Calculated properties

Task: estimate the MACE-MPA-0 (machine-learned potential) result for Hf3Zr2C2N3 (space group R3m, #160).
Answer: arithmetic mean of the Voigt and Reuss shear moduli 167.7 GPa, E_VRH 417.7 GPa, stiffness matrix element C11 492.0 GPa, stiffness matrix element C12 157.6 GPa, stiffness matrix element C13 171.8 GPa and stiffness matrix element C33 472.8 GPa

Task: estimate the Stillinger-Weber (force field) result for Hg4Zn6Te5SSe4 (space group Pm).
Answer: V/N 27.0 A^3/atom

Task: estimate the RPBE result for Li3In (space group Fm-3m, #225) (remark: doubtful: it includes the strain energy of another functional's geometry).
Answer: heat of formation -0.24 eV per atom

Task: estimate the PW91 result for MoCrAl (110) (space group I4mm, #107) (8.8 Å film) (remark: doubtful: it includes the strain energy of another functional's geometry).
Answer: E_surf 2.22 J m-2